{"formula": "amorphous phase of InGaZnO4 (270 K/ps quench)", "case": "In atom (bonded to 5 O and 1 H; to 6 O without the defect; 2.28 Å from the defect) at an O vacancy holding two H (charge +2; as one H on metal and a hydroxyl; the missing O was bonded to 2 In, 1 Ga and 1 Zn; nearest metals Ga at 1.7 Å, Zn at 2.2 Å, In at 2.3 Å, In at 2.3 Å and In at 3.7 Å)", "xc": "r2SCAN meta-GGA", "remark": "not checked against measurements; a learned potential made the glass; without the cell's charged background, about 0.2 eV higher per unit of positive charge; with the core hole its sign may differ", "initial-state In 1s binding-energy shift (relative to its element's mean in the defect-free film) [eV]": 0.64, "initial-state In 1s binding-energy shift (relative to the same atom without the defect) [eV]": 0.55}
{"formula": "amorphous mixed oxide of indium, gallium and zinc in the atomic proportions 2:1:1", "case": "In atom (bonded to 5 O; 3.44 Å from the defect) at interstitial H (charge -1; as H on metal; nearest metals In at 1.7 Å, Zn at 2.3 Å, Ga at 3.0 Å, In at 3.4 Å and In at 3.4 Å)", "xc": "r2SCAN meta-GGA", "remark": "not checked against measurements; a learned potential made the glass; usually not the lowest form at this charge; without the cell's charged background, about 0.2 eV higher per unit of positive charge; with the core hole its sign may differ", "initial-state In 1s binding-energy shift (relative to its element's mean in the defect-free film) [eV]": -0.24, "initial-state In 1s binding-energy shift (relative to the same atom without the defect) [eV]": -0.13}